compound & symmetry & case & method & speed of sound (shear waves, polycrystal) [km s⁻¹] & Debye temperature (elastic) [K] \\
\hline
Cd3Be2Se5 & Imm2 & - & SG4 & 2.058 & 241.7 \\
AgN4NaTa2 & C2, no. 5 & C2 order & PET-OMAD-S (machine-learned potential) & 2.014 & 274.5 \\
BeMg2SeTe2 & Cm, no. 8 & - & DFT-r2SCAN & 2.030 & 224.6 \\
AgTe2Y & C2/m, no. 12 & - & DFT-PBEsol & 1.645 & 177.9 \\